Calculated properties

According to optPBE-vdW, LaYMnRh2 (space group Pmmm) has a net magnetic moment μ of 0.75 μ_B/atom.
According to HSE06+D3(BJ), C10H12As2O4 (space group P-1) (remark: doubtful) has a hole conductivity effective mass (directional harmonic mean) of 4.168 m0.
According to DFT-HSE06, BaTa4C6 (space group P4/mmm) (on the lattice of BaTa4O6) has a calculated E_g of 0.00 eV.
At the r2SCAN+D3(BJ) level, SrS3 (space group P-42_1m) shows an enthalpy of formation of -1.33 eV/atom.
According to DFT-r2SCAN, ZnB2GeO6 (space group R-3) has a calculated E_g of 4.72 eV.
According to SOGGA11-X, Na2CdSiSeS3 (space group P2) has a calculated E_g of 5.19 eV.
At the DFT-r2SCAN level, TiPt8 (space group I4/mmm) (-3% uniaxial strain along [110]) shows a mean transverse strain ε_trans of 1.235 %.
According to DFT-r2SCAN, Sr4N2FCl (space group R-3m) (remark: doubtful) has a hole conductivity effective mass (directional harmonic mean) of 2.962 m0.
At the N12 level, NaHSe (space group Ama2) shows an average high-frequency dielectric constant of 3.199, a photon energy at which the absorption coefficient reaches 10 μm⁻¹ of 3.929 eV, an optical reflectance for 589 nm light of 11.45 %, a 589 nm refractive index of 2.023, an extinction coefficient at 589 nm of 0.001 and a 193 nm refractive index of 1.825.
At the DFT-PBEsol level, PdNi2Cu2In (space group P3m1) shows an optical reflectance for 589 nm light of 60.71 %, a 589 nm refractive index of 2.212, an extinction coefficient at 589 nm of 3.493, a 193 nm refractive index of 1.432 and an extinction coefficient at 193 nm of 1.740.
At the DFT (LDA) level, Pb2SrCaSe4 (space group P2/m) (remark: doubtful: it includes the strain energy of another functional's geometry) shows an enthalpy of formation of -1.26 eV/atom.
According to DFT-PBEsol, Sc2AlSi2 (space group Immm) has a V/N of 17.2 Å³/atom.